O12S4 in P-421c by GW (G₀W₀@r2SCAN) => calculated band gap 9.7 eV
PS3V in R-3 by r2SCAN+rVV10 => calculated band gap 1.6 eV